First-principles data

Formula & Symmetry & Case & Functional & Remark & Result \\
\hline
Ge$_{3}$Si$_{3}$N$_{8}$ & R3 & +2.4% equibiaxial strain in (10$\bar{1}$0), other strain components zero & DFT (PBE) & doubtful & hole eff. mass (directional harmonic avg.) 1.323 m0; E$_{strain}$ 19.33 meV per atom \\
CsIF$_{2}$ & R$\bar{3}$m & - & DFT (PBE) & - & hole eff. mass (directional harmonic avg.) 1.886 m0 \\
AlGa$_{2}$Sb$_{3}$ & P3m1 & - & PBEsol+D3 & - & hole eff. mass (directional harmonic avg.) 0.067 m0; Voigt–Reuss–Hill shear modulus 31.12 GPa; E$_{Hill}$ 78.53 GPa; elastic constant C$_{11}$ 102.1 GPa; elastic constant C$_{12}$ 34.34 GPa \\
ScNbO4 & P-4m2 & - & AM05 & - & hole eff. mass (directional harmonic avg.) 1.292 m0 \\
AlB$_{5}$N$_{6}$ & R32 & -0.8% uniaxial deformation along [11$\bar{2}$0] & PBE+D3(BJ) & - & hole eff. mass (directional harmonic avg.) 1.006 m0; E$_{strain}$ 1.307 meV per atom; σ$_{uniaxial}$ (tensile > 0) -5.328 GPa \\
SnPtS4 & P2/m & - & PBE+D3(BJ) & - & hole eff. mass (directional harmonic avg.) 0.499 m0 \\
AlGa$_{3}$N$_{4}$ & R$\bar{3}$m & +1.5% (0001) biaxial strain & DFT (PBE) & - & hole eff. mass (directional harmonic avg.) 0.726 m0; E$_{strain}$ 6.615 meV per atom; avg. in-plane stress (+ = tension) 8.050 GPa \\
monoclinic ordered InGa₀.₅Al₀.₅O₃ & Cm & - & DFT (PBE) & - & hole eff. mass (directional harmonic avg.) 2.451 m0 \\